Relaxed structures from a DFT study of interstitial Ag at the 30° Shockley partial in Ge (Fd-3m)

They can include metastable forms and reference structures, such as a clean host or a free molecule. Learned potentials proposed many of the starting structures, and made any amorphous part.

The defect in the perfect supercell (AgGe576, net moment 1 μB), relaxed in r2SCAN:
577
Lattice="20.8635 -19.6703 0 20.8635 19.6703 0 0 0 16.0607" pbc="T T T"
Ge 20.864 -17.205 0
Ge 23.18 -16.39 0.001
Ge 16.229 -13.917 0.001
Ge 23.179 -13.931 0.001
Ge 18.548 -13.104 0
Ge 25.495 -13.116 0.001
Ge 25.487 -10.655 0.007
Ge 11.591 -10.646 -0.001
Ge 18.546 -10.646 0
Ge 13.909 -9.829 -0.001
Ge 20.865 -9.832 -0.001
Ge 27.799 -9.839 0.005
Ge 13.909 -7.371 -0.001
Ge 20.866 -7.374 -0.001
Ge 27.81 -7.373 0.007
Ge 9.271 -6.554 -0.001
Ge 16.228 -6.555 -0.001
Ge 23.183 -6.555 -0.001
Ge 30.125 -6.557 0.007
Ge 9.271 -4.096 -0.001
Ge 16.23 -4.097 -0.001
Ge 23.186 -4.096 -0.001
Ge 4.631 -3.278 -0.001
Ge 11.59 -3.279 -0.001
Ge 18.549 -3.281 -0.001
Ge 25.504 -3.277 -0.001
Ge 32.438 -3.174 0.029
Ge 4.632 -0.821 -0.001
Ge 11.591 -0.821 -0.001
Ge 18.55 -0.823 -0.001
Ge 25.503 -0.817 -0.001
Ge 39.412 -0.808 -0.001
Ge 32.432 -0.731 0.037
Ge 0.002 0.005 0.001
Ge 6.951 -0.005 0
Ge 13.91 -0.005 -0.001
Ge 20.866 0 -0.001
Ge 27.82 0.006 0
Ge 34.773 0.027 0.002
Ge 6.949 2.452 0
Ge 13.911 2.454 -0.001
Ge 20.865 2.459 -0.001
Ge 27.817 2.466 0
Ge 34.775 2.484 0.004
Ge 9.269 3.266 0.001
Ge 16.231 3.265 0
Ge 23.183 3.28 -0.001
Ge 30.131 3.296 0.002
Ge 37.094 3.296 0.001
Ge 9.265 5.723 -0.001
Ge 16.233 5.722 0.004
Ge 23.182 5.739 -0.001
Ge 30.133 5.753 -0.001
Ge 11.588 6.535 0.005
Ge 18.546 6.554 0.002
Ge 25.498 6.562 -0.001
Ge 32.453 6.566 0
Ge 11.591 8.995 0.003
Ge 18.547 9.014 0.003
Ge 25.499 9.02 -0.001
Ge 20.863 9.837 0.001
Ge 27.815 9.842 -0.001
Ge 13.937 12.27 0.048
Ge 20.861 12.296 -0.001
Ge 27.816 12.3 -0.001
Ge 16.232 13.115 0.001
Ge 23.178 13.115 -0.001
Ge 23.177 15.574 -0.001
Ge 13.967 9.77 0.096
Ge 19.703 -16.387 2.008
Ge 19.703 -13.929 2.008
Ge 26.657 -13.935 2.007
Ge 15.068 -13.102 2.009
Ge 22.02 -13.111 2.009
Ge 22.016 -10.653 2.01
Ge 28.972 -10.657 2.006
Ge 15.068 -10.645 2.008
Ge 10.43 -9.829 2.006
Ge 17.386 -9.83 2.007
Ge 24.33 -9.834 2.013
Ge 10.431 -7.371 2.006
Ge 17.388 -7.372 2.007
Ge 24.334 -7.375 2.011
Ge 31.296 -7.384 2.005
Ge 12.749 -6.554 2.006
Ge 19.706 -6.557 2.006
Ge 26.65 -6.557 2.012
Ge 33.612 -6.556 2.011
Ge 5.792 -4.095 2.006
Ge 12.75 -4.096 2.006
Ge 19.709 -4.101 2.005
Ge 26.664 -4.096 2.007
Ge 33.61 -4.085 1.995
Ge 8.111 -3.279 2.007
Ge 15.069 -3.28 2.006
Ge 22.026 -3.278 2.006
Ge 28.983 -3.273 2.003
Ge 35.928 -3.271 2.005
Ge 1.159 -0.816 2.008
Ge 8.112 -0.821 2.008
Ge 15.071 -0.822 2.006
Ge 22.026 -0.82 2.006
Ge 28.976 -0.809 2.011
Ge 35.93 -0.809 2.006
Ge 3.476 0.001 2.008
Ge 10.431 -0.005 2.008
Ge 17.39 -0.008 2.006
Ge 24.343 0.002 2.006
Ge 38.248 0.007 2.006
Ge 31.276 0.059 2.037
Ge 17.391 2.45 2.008
Ge 3.476 2.459 2.008
Ge 10.431 2.452 2.009
Ge 24.342 2.46 2.006
Ge 31.284 2.507 2.023
Ge 38.249 2.467 2.008
Ge 5.794 3.277 2.007
Ge 12.751 3.266 2.01
Ge 19.707 3.276 2.007
Ge 26.658 3.284 2.007
Ge 33.611 3.297 2.012
Ge 12.755 5.723 2.013
Ge 19.707 5.735 2.008
Ge 26.658 5.743 2.006
Ge 33.613 5.754 2.009
Ge 15.088 6.497 2.037
Ge 8.111 6.553 2.007
Ge 22.023 6.559 2.007
Ge 28.973 6.569 2.008
Ge 22.024 9.018 2.007
Ge 28.976 9.026 2.006
Ge 10.43 9.821 2.008
Ge 17.401 9.832 2.02
Ge 24.341 9.839 2.007
Ge 17.392 12.299 2.008
Ge 24.339 12.297 2.006
Ge 19.709 13.114 2.012
Ge 26.655 13.118 2.006
Ge 19.701 15.576 2.005
Ge 22.019 16.395 2.007
Ge 15.116 8.938 2.078
Ge 20.861 -19.667 4.014
Ge 20.862 -17.208 4.015
Ge 23.18 -16.39 4.015
Ge 16.226 -13.926 4.015
Ge 23.181 -13.931 4.015
Ge 18.543 -13.109 4.015
Ge 25.499 -13.112 4.015
Ge 18.542 -10.651 4.016
Ge 25.498 -10.653 4.016
Ge 11.589 -10.644 4.015
Ge 13.907 -9.828 4.015
Ge 20.859 -9.833 4.017
Ge 27.817 -9.835 4.015
Ge 13.908 -7.371 4.014
Ge 20.861 -7.375 4.016
Ge 27.819 -7.375 4.014
Ge 9.271 -6.553 4.014
Ge 16.226 -6.555 4.014
Ge 23.177 -6.555 4.018
Ge 30.139 -6.558 4.011
Ge 9.272 -4.096 4.014
Ge 16.23 -4.098 4.013
Ge 23.184 -4.097 4.015
Ge 30.139 -4.096 4.011
Ge 37.087 -4.094 4.013
Ge 4.634 -3.275 4.015
Ge 11.59 -3.28 4.015
Ge 18.55 -3.285 4.012
Ge 25.503 -3.277 4.014
Ge 32.455 -3.271 4.01
Ge 4.636 -0.817 4.015
Ge 11.592 -0.822 4.015
Ge 18.552 -0.83 4.011
Ge 25.499 -0.817 4.016
Ge 32.45 -0.807 4.016
Ge 39.407 -0.815 4.014
Ge 6.954 0.001 4.015
Ge 13.911 -0.008 4.015
Ge 20.866 -0.002 4.013
Ge 27.815 0.006 4.017
Ge 34.769 0.008 4.014
Ge 13.914 2.449 4.017
Ge 6.955 2.459 4.015
Ge 20.867 2.457 4.013
Ge 27.816 2.466 4.016
Ge 34.77 2.468 4.016
Ge 16.239 3.248 4.027
Ge 9.273 3.277 4.015
Ge 23.183 3.28 4.013
Ge 30.125 3.309 4.027
Ge 37.088 3.285 4.015
Ge 9.274 5.737 4.014
Ge 16.245 5.699 4.036
Ge 23.184 5.739 4.013
Ge 30.129 5.762 4.021
Ge 11.594 6.552 4.016
Ge 18.551 6.553 4.018
Ge 25.499 6.562 4.013
Ge 32.451 6.569 4.016
Ge 11.596 9.012 4.016
Ge 18.561 9.016 4.021
Ge 25.502 9.021 4.013
Ge 13.915 9.831 4.022
Ge 20.875 9.837 4.02
Ge 27.816 9.846 4.012
Ge 13.907 12.298 4.016
Ge 20.869 12.297 4.018
Ge 27.817 12.302 4.013
Ge 16.226 13.115 4.013
Ge 23.185 13.118 4.017
Ge 23.18 15.576 4.014
Ge 18.542 16.395 4.013
Ge 19.702 -16.388 6.022
Ge 19.703 -13.93 6.022
Ge 26.66 -13.932 6.022
Ge 15.065 -13.106 6.022
Ge 22.021 -13.111 6.022
Ge 22.021 -10.653 6.022
Ge 28.979 -10.654 6.022
Ge 15.065 -10.648 6.022
Ge 10.429 -9.826 6.022
Ge 17.382 -9.831 6.022
Ge 24.338 -9.834 6.022
Ge 10.431 -7.369 6.022
Ge 17.384 -7.373 6.022
Ge 24.341 -7.375 6.022
Ge 31.296 -7.375 6.023
Ge 12.749 -6.554 6.022
Ge 19.701 -6.556 6.022
Ge 26.661 -6.556 6.022
Ge 33.616 -6.559 6.024
Ge 5.794 -4.093 6.022
Ge 12.751 -4.097 6.022
Ge 19.707 -4.099 6.022
Ge 26.662 -4.097 6.022
Ge 33.61 -4.094 6.022
Ge 8.113 -3.276 6.022
Ge 15.069 -3.282 6.022
Ge 22.025 -3.277 6.022
Ge 28.981 -3.278 6.022
Ge 35.928 -3.275 6.022
Ge 1.158 -0.816 6.022
Ge 8.114 -0.818 6.022
Ge 15.072 -0.826 6.022
Ge 22.023 -0.82 6.022
Ge 28.977 -0.817 6.022
Ge 35.928 -0.814 6.022
Ge 3.476 0.003 6.022
Ge 10.432 -0.001 6.022
Ge 17.396 -0.024 6.022
Ge 24.339 0.003 6.022
Ge 31.292 0.011 6.021
Ge 38.247 0.004 6.022
Ge 17.402 2.426 6.022
Ge 3.477 2.461 6.022
Ge 10.434 2.458 6.022
Ge 24.34 2.461 6.022
Ge 31.291 2.472 6.022
Ge 38.248 2.464 6.022
Ge 5.795 3.28 6.022
Ge 12.753 3.273 6.022
Ge 19.71 3.274 6.022
Ge 26.655 3.286 6.022
Ge 33.61 3.288 6.022
Ge 12.754 5.731 6.022
Ge 19.713 5.734 6.022
Ge 26.656 5.745 6.022
Ge 33.611 5.747 6.022
Ge 15.073 6.55 6.022
Ge 8.115 6.557 6.022
Ge 22.029 6.557 6.022
Ge 28.968 6.581 6.022
Ge 15.07 9.014 6.023
Ge 22.037 9.016 6.022
Ge 28.973 9.035 6.022
Ge 10.435 9.835 6.022
Ge 17.389 9.836 6.022
Ge 24.349 9.84 6.022
Ge 17.385 12.297 6.022
Ge 24.346 12.298 6.022
Ge 19.704 13.116 6.022
Ge 26.661 13.12 6.022
Ge 19.702 15.576 6.021
Ge 22.02 16.395 6.022
Ge 20.861 -19.667 8.029
Ge 20.863 -17.208 8.029
Ge 23.181 -16.389 8.029
Ge 16.226 -13.926 8.028
Ge 23.181 -13.931 8.029
Ge 18.543 -13.108 8.028
Ge 25.499 -13.112 8.029
Ge 18.542 -10.65 8.028
Ge 25.498 -10.653 8.028
Ge 11.589 -10.644 8.029
Ge 13.907 -9.828 8.029
Ge 20.859 -9.833 8.027
Ge 27.817 -9.835 8.03
Ge 13.908 -7.37 8.03
Ge 20.861 -7.375 8.027
Ge 27.819 -7.375 8.031
Ge 9.272 -6.553 8.03
Ge 16.226 -6.555 8.03
Ge 23.178 -6.555 8.027
Ge 30.139 -6.558 8.034
Ge 9.272 -4.095 8.029
Ge 16.23 -4.097 8.03
Ge 23.185 -4.096 8.029
Ge 30.139 -4.095 8.032
Ge 37.088 -4.093 8.03
Ge 4.634 -3.275 8.029
Ge 11.59 -3.279 8.029
Ge 18.55 -3.284 8.032
Ge 25.503 -3.276 8.03
Ge 32.455 -3.27 8.033
Ge 4.636 -0.817 8.028
Ge 11.592 -0.822 8.028
Ge 18.552 -0.829 8.033
Ge 25.499 -0.817 8.028
Ge 32.45 -0.806 8.027
Ge 39.407 -0.815 8.03
Ge 6.954 0.001 8.029
Ge 13.911 -0.007 8.028
Ge 20.866 -0.001 8.03
Ge 27.815 0.006 8.027
Ge 34.769 0.009 8.029
Ge 13.914 2.45 8.027
Ge 6.955 2.459 8.029
Ge 20.867 2.457 8.03
Ge 27.816 2.467 8.027
Ge 34.77 2.468 8.028
Ge 16.239 3.249 8.017
Ge 9.273 3.277 8.029
Ge 23.183 3.28 8.031
Ge 30.125 3.309 8.017
Ge 37.088 3.286 8.029
Ge 9.274 5.737 8.03
Ge 16.245 5.7 8.008
Ge 23.184 5.739 8.031
Ge 30.129 5.763 8.023
Ge 11.594 6.553 8.028
Ge 18.551 6.554 8.027
Ge 25.499 6.562 8.031
Ge 32.451 6.569 8.027
Ge 11.595 9.013 8.028
Ge 18.561 9.016 8.023
Ge 25.502 9.021 8.031
Ge 13.915 9.831 8.024
Ge 20.875 9.837 8.024
Ge 27.816 9.846 8.032
Ge 13.907 12.299 8.033
Ge 20.869 12.297 8.027
Ge 27.817 12.303 8.031
Ge 16.226 13.116 8.032
Ge 23.184 13.118 8.027
Ge 23.18 15.576 8.029
Ge 18.542 16.395 8.03
Ge 19.703 -16.386 10.036
Ge 19.703 -13.928 10.035
Ge 26.657 -13.935 10.036
Ge 15.068 -13.101 10.035
Ge 22.02 -13.111 10.035
Ge 22.016 -10.653 10.033
Ge 28.972 -10.657 10.038
Ge 15.068 -10.644 10.036
Ge 10.43 -9.828 10.038
Ge 17.386 -9.829 10.036
Ge 24.331 -9.834 10.032
Ge 10.431 -7.37 10.038
Ge 17.388 -7.372 10.037
Ge 24.334 -7.375 10.033
Ge 31.296 -7.384 10.04
Ge 12.749 -6.554 10.037
Ge 19.706 -6.557 10.038
Ge 26.65 -6.557 10.033
Ge 33.611 -6.554 10.037
Ge 5.792 -4.094 10.037
Ge 12.75 -4.095 10.037
Ge 19.709 -4.1 10.038
Ge 26.664 -4.096 10.037
Ge 33.61 -4.084 10.047
Ge 8.111 -3.278 10.037
Ge 15.069 -3.28 10.037
Ge 22.026 -3.278 10.037
Ge 28.983 -3.272 10.041
Ge 35.929 -3.27 10.039
Ge 1.16 -0.816 10.036
Ge 8.112 -0.821 10.036
Ge 15.071 -0.822 10.037
Ge 22.026 -0.819 10.038
Ge 28.976 -0.808 10.033
Ge 35.93 -0.808 10.037
Ge 3.477 0.002 10.036
Ge 10.431 -0.005 10.036
Ge 17.39 -0.007 10.037
Ge 24.343 0.002 10.038
Ge 38.248 0.008 10.037
Ge 31.276 0.061 10.006
Ge 3.477 2.46 10.036
Ge 10.431 2.452 10.035
Ge 17.392 2.45 10.035
Ge 24.342 2.461 10.038
Ge 31.284 2.508 10.02
Ge 38.249 2.467 10.036
Ge 5.794 3.277 10.036
Ge 12.751 3.266 10.034
Ge 19.707 3.276 10.037
Ge 26.658 3.284 10.037
Ge 33.611 3.298 10.032
Ge 12.755 5.723 10.031
Ge 19.707 5.735 10.036
Ge 26.658 5.743 10.037
Ge 33.613 5.755 10.034
Ge 15.088 6.499 10.008
Ge 8.111 6.553 10.037
Ge 22.023 6.559 10.037
Ge 28.973 6.569 10.037
Ge 15.115 8.94 9.967
Ge 22.024 9.018 10.037
Ge 28.976 9.026 10.038
Ge 10.43 9.822 10.036
Ge 17.401 9.832 10.025
Ge 24.341 9.839 10.037
Ge 17.391 12.299 10.037
Ge 24.339 12.298 10.037
Ge 19.708 13.114 10.033
Ge 26.656 13.119 10.038
Ge 19.701 15.576 10.038
Ge 22.019 16.395 10.037
Ge 13.967 9.775 11.948
Ge 20.864 -17.205 12.043
Ge 23.181 -16.39 12.043
Ge 16.229 -13.916 12.042
Ge 23.179 -13.931 12.042
Ge 18.548 -13.103 12.044
Ge 25.495 -13.115 12.043
Ge 25.487 -10.654 12.037
Ge 11.59 -10.645 12.045
Ge 18.547 -10.646 12.044
Ge 13.909 -9.829 12.045
Ge 20.865 -9.831 12.044
Ge 27.8 -9.839 12.04
Ge 13.909 -7.371 12.045
Ge 20.866 -7.374 12.045
Ge 27.81 -7.373 12.038
Ge 9.271 -6.553 12.045
Ge 16.228 -6.555 12.045
Ge 23.183 -6.554 12.045
Ge 30.126 -6.557 12.039
Ge 9.271 -4.095 12.045
Ge 16.23 -4.096 12.045
Ge 23.186 -4.096 12.044
Ge 30.15 -4.086 12.049
Ge 4.632 -3.278 12.045
Ge 11.59 -3.279 12.045
Ge 18.549 -3.281 12.045
Ge 25.504 -3.276 12.045
Ge 32.436 -3.17 12.01
Ge 4.632 -0.821 12.044
Ge 11.591 -0.82 12.044
Ge 18.55 -0.823 12.045
Ge 25.503 -0.817 12.044
Ge 39.412 -0.807 12.044
Ge 32.432 -0.728 12.005
Ge 0.002 0.006 12.042
Ge 6.951 -0.005 12.044
Ge 13.91 -0.005 12.044
Ge 20.866 0 12.045
Ge 27.82 0.007 12.044
Ge 34.774 0.028 12.041
Ge 6.949 2.452 12.044
Ge 13.911 2.454 12.044
Ge 20.866 2.459 12.045
Ge 27.817 2.466 12.044
Ge 34.775 2.485 12.04
Ge 9.269 3.267 12.043
Ge 16.231 3.266 12.044
Ge 23.183 3.281 12.045
Ge 30.131 3.297 12.043
Ge 37.095 3.297 12.042
Ge 9.266 5.723 12.044
Ge 16.233 5.722 12.04
Ge 23.182 5.739 12.045
Ge 30.133 5.754 12.045
Ge 11.588 6.535 12.039
Ge 18.547 6.554 12.043
Ge 25.498 6.562 12.045
Ge 32.453 6.567 12.044
Ge 11.591 8.995 12.04
Ge 18.547 9.014 12.041
Ge 25.499 9.02 12.045
Ge 20.863 9.837 12.044
Ge 27.815 9.843 12.045
Ge 13.931 12.279 12.008
Ge 20.861 12.296 12.045
Ge 27.816 12.3 12.045
Ge 16.23 13.116 12.045
Ge 23.178 13.115 12.045
Ge 23.177 15.574 12.045
Ge 18.539 16.399 12.045
Ge 37.082 -4.084 12.051
Ge 33.624 -3.663 14.048
Ge 19.722 -16.363 14.052
Ge 26.628 -13.969 14.052
Ge 19.714 -13.911 14.052
Ge 15.068 -13.104 14.052
Ge 22.03 -13.101 14.052
Ge 28.886 -10.733 14.053
Ge 15.068 -10.646 14.052
Ge 22.026 -10.646 14.052
Ge 31.181 -9.905 14.052
Ge 10.43 -9.829 14.053
Ge 17.387 -9.83 14.052
Ge 24.342 -9.83 14.053
Ge 10.431 -7.37 14.052
Ge 17.388 -7.372 14.052
Ge 24.344 -7.372 14.052
Ge 31.22 -7.409 14.053
Ge 12.749 -6.554 14.052
Ge 19.706 -6.556 14.052
Ge 26.661 -6.554 14.053
Ag 33.551 -6.039 14.086
Ge 5.792 -4.095 14.052
Ge 12.75 -4.096 14.052
Ge 19.709 -4.098 14.052
Ge 26.665 -4.095 14.052
Ge 8.111 -3.278 14.052
Ge 15.069 -3.28 14.052
Ge 22.026 -3.277 14.052
Ge 28.982 -3.272 14.053
Ge 35.977 -3.164 14.052
Ge 1.151 -0.824 14.052
Ge 8.111 -0.82 14.052
Ge 15.07 -0.821 14.052
Ge 22.026 -0.819 14.052
Ge 28.98 -0.81 14.052
Ge 35.98 -0.723 14.051
Ge 3.467 -0.01 14.052
Ge 10.43 -0.004 14.052
Ge 17.39 -0.006 14.052
Ge 24.344 0.002 14.052
Ge 31.292 0.026 14.052
Ge 38.288 0.063 14.052
Ge 3.462 2.444 14.052
Ge 10.431 2.454 14.052
Ge 17.391 2.451 14.052
Ge 24.342 2.461 14.052
Ge 31.29 2.484 14.052
Ge 38.271 2.509 14.052
Ge 5.777 3.251 14.052
Ge 12.75 3.27 14.052
Ge 19.706 3.278 14.053
Ge 26.659 3.284 14.053
Ge 33.613 3.291 14.052
Ge 12.751 5.729 14.052
Ge 19.704 5.737 14.052
Ge 26.657 5.743 14.052
Ge 33.613 5.75 14.052
Ge 8.074 6.498 14.052
Ge 15.075 6.535 14.052
Ge 22.022 6.559 14.053
Ge 28.973 6.569 14.053
Ge 15.071 8.996 14.051
Ge 22.021 9.018 14.052
Ge 28.975 9.026 14.052
Ge 17.387 9.822 14.053
Ge 24.339 9.839 14.053
Ge 12.747 11.231 14.053
Ge 17.382 12.286 14.052
Ge 24.338 12.297 14.052
Ge 19.696 13.112 14.052
Ge 26.656 13.117 14.053
Ge 19.695 15.573 14.052
Ge 22.014 16.389 14.052
Ge 30.15 -4.087 16.056
Ge 37.081 -4.085 16.052
Ge 18.538 16.399 16.059
